## polar orthorhombic (Pca21) Hf0.5Zr0.5O2 with Y on 6.25% of the cation sites and W on 3.12% of the cation sites, stress-free, one quasi-random Zr15Hf14Y2WO64 cell, uniform polarization reversal with oxygen crossing the cation planes, through Pbcm
r²SCAN+rVV10 results
remark: not checked against measurements
ΔE<sub>sw</sub> (switching barrier): 146.6 meV per formula unit
E<sub>reversed</sub> − E<sub>initial</sub> (dopants fixed in place): 1.7 meV per formula unit
switched charge density along c divided by two (P<sub>s</sub>): 67.5 μC cm⁻²

## wurtzite GaN (space group No. 186), Li–Zn defect pair (Li<sub>Ga</sub>–Zn<sub>Ga</sub>), charge -1, spin 1, about Cs symmetry, nucleus: N with 3 Ga at 1.95 Å and 1 Li at 2.28 Å, with the most spin
PBEsol on HSE06 geometries results
isotropic ¹⁴N hfcc: 6.67 MHz
axial part b of the ¹⁴N hyperfine interaction (A∥ = a<sub>iso</sub> + 2b): 10.8 MHz
C<sub>Q</sub>(¹⁴N): 1.58 MHz
integrated spin magnetization in the atom's Voronoi volume: 0.476 electrons